First-principles data

Calculations on rhombohedral LiMgF₃ [R3c, no. 161] with r2SCAN meta-GGA yield an electronic dielectric constant of 1.95, a min. optical phonon freq. of 167 cm^-1, a frequency of the highest optical mode at the Γ point (LO–TO splitting included) of 644 cm^-1 and a 1/ε∞ − 1/ε_0 of 0.365. Calculations on rhombohedral LiTlO₂ [R3̄m, no. 166] with r2SCAN meta-GGA yield an electronic dielectric constant of 5.03, a min. optical phonon freq. of 14 cm^-1, a frequency of the highest optical mode at the Γ point (LO–TO splitting included) of 507 cm^-1 and a frequency ω for in-phase motion of lithium and its periodic copies of 245 cm^-1. With r2SCAN meta-GGA, we obtain for Janus SnSeS [P3m1] an electronic dielectric constant of 7.90. Calculations on monoclinic ZnAsP [P2₁, no. 4] with HSE06 hybrid DFT yield an electronic dielectric constant of 8.55, a min ω_opt(Γ) of 93 cm^-1 and a frequency of the highest optical mode at the Γ point (LO–TO splitting included) of 401 cm^-1. Calculations on monoclinic Na₅Co₂Al₃O₁₀ [C2/m, no. 12] with r2SCAN meta-GGA yield an electronic dielectric constant of 3.66. Calculations on tetragonal Cs₃Sn₂Br₇ [I4/mmm, no. 139] with r2SCAN meta-GGA yield an electronic dielectric constant of 5.06. Calculations on MgCN2 [P63/mmc] with HSE06 hybrid DFT yield an electronic dielectric constant of 3.19, a min ω_opt(Γ) of 47 cm^-1 and a frequency of the highest optical mode at the Γ point (LO–TO splitting included) of 2322 cm^-1. With r2SCAN meta-GGA, we obtain for tetragonal ordered Ga₀.₅Al₀.₅Cl₂ [P4/n, no. 85] an electronic dielectric constant of 3.04. With r2SCAN meta-GGA, we obtain for trigonal CsLuMo₂O₈ [P3̄m1, no. 164] an electronic dielectric constant of 2.83, a min ω_opt(Γ) of 33 cm^-1 and a frequency of the highest optical mode at the Γ point (LO–TO splitting included) of 975 cm^-1. Calculations on rhombohedral K₄CdP₂ [R3̄m, no. 166] with r2SCAN meta-GGA yield an electronic dielectric constant of 4.46. Calculations on rhombohedral SrThN₂ [R3̄m, no. 166] with r2SCAN meta-GGA yield an electronic dielectric constant of 6.92. With r2SCAN meta-GGA, we obtain for trigonal Cd₂Os(CN)₆ [P3̄1m, no. 162] an electronic dielectric constant of 3.82. With r2SCAN meta-GGA, we obtain for orthorhombic KMgScTe₃ [Cmcm, no. 63] an electronic dielectric constant of 6.40, a min. optical phonon freq. of 35 cm^-1, a frequency of the highest optical mode at the Γ point (LO–TO splitting included) of 304 cm^-1, a largest principal Born effective charge of Sc of 4.92 e and a maximum principal refractive index n_max of 2.70. Calculations on Li2BeF4 [Cmcm] with r2SCAN meta-GGA yield an electronic dielectric constant of 1.62. With r2SCAN meta-GGA, we obtain for BaMg2(PO4)2 [P21/c] an electronic dielectric constant of 2.40, a min ω_opt(Γ) of 49 cm^-1 and a frequency of the highest optical mode at the Γ point (LO–TO splitting included) of 1164 cm^-1. Calculations on tetragonal Ra₂MgF₆ [I4/mmm, no. 139] with r2SCAN meta-GGA yield an electronic dielectric constant of 2.45, a min ω_opt(Γ) of 64 cm^-1 and a frequency of the highest optical mode at the Γ point (LO–TO splitting included) of 593 cm^-1.